{"compound": "In5PAs2Sb2", "space_group": "C2/m", "system": "+6.75% shear strain between [001] and [010]", "method": "PET-MAD-S 1.6 (machine-learned potential)", "strain energy [meV per atom]": 11.11, "shearing stress [GPa]": 1.996}
{"compound": "bcc molybdenum", "system": "+3% [001] uniaxial strain", "method": "EAM (force field)", "strain energy [meV per atom]": 15.21, "uniaxial tensile stress (negative in compression) [GPa]": 10.12}
{"compound": "cubic tantalum carbide", "system": "+4.5% [110] uniaxial strain", "method": "DFT-HSE06", "remark": "doubtful", "strain energy [meV per atom]": 34.45}
{"compound": "ordered Cs0.5Rb0.5AlS2", "space_group": "C2", "system": "-1% [010] uniaxial strain", "method": "MACE-MPA-0 (machine-learned potential)", "strain energy [meV per atom]": 0.148, "uniaxial tensile stress (negative in compression) [GPa]": -0.156}
{"compound": "germanium nitride (Ge3N4)", "space_group": "P31c", "system": "ε_biax = +3.6% in the (11-20) plane", "method": "DFT-PBEsol", "strain energy [meV per atom]": 32.22, "⟨σ_∥⟩ (tension positive) [GPa]": 11.19}
{"compound": "ordered Sn0.6Si0.3Ge0.1", "space_group": "R3m", "system": "+1% [11-20] uniaxial strain", "method": "r2SCANh", "strain energy [meV per atom]": 1.032, "uniaxial tensile stress (negative in compression) [GPa]": 1.115}
{"compound": "WC-type niobium nitride", "system": "ε_biax = -1% in the (10-10) plane", "method": "PET-OMat-S (machine-learned potential)", "strain energy [meV per atom]": 5.138, "⟨σ_∥⟩ (tension positive) [GPa]": -7.492}
{"compound": "BeZnSTe", "space_group": "R3m", "system": "+0.8% uniaxial strain along [0001]", "method": "PET-OMAD-S (machine-learned potential)", "strain energy [meV per atom]": 0.485, "uniaxial tensile stress (negative in compression) [GPa]": 0.926}
{"compound": "orthorhombic cesium lead bromide", "system": "-1.2% [100] uniaxial strain", "method": "PET-OMAD-S+D3(BJ) (machine-learned potential)", "strain energy [meV per atom]": 0.235, "uniaxial tensile stress (negative in compression) [GPa]": -0.181}
{"compound": "Sr2LuWO6", "space_group": "C2/m", "system": "+2.25% shear strain between [100] and [010]", "method": "PET-OMAD-S (machine-learned potential)", "strain energy [meV per atom]": 0.570, "shearing stress [GPa]": 0.498}
{"compound": "ordered Mg0.5Zn0.5O", "space_group": "C2/m", "system": "-2% [010] uniaxial strain", "method": "rigid-ion Morse (force field)", "strain energy [meV per atom]": 3.291, "uniaxial tensile stress (negative in compression) [GPa]": -5.775}
{"compound": "zinc-blende cadmium sulfide", "system": "[110]–[001] shear strain: +1.5%", "method": "DFT-r2SCAN", "strain energy [meV per atom]": 0.472, "shearing stress [GPa]": 0.387}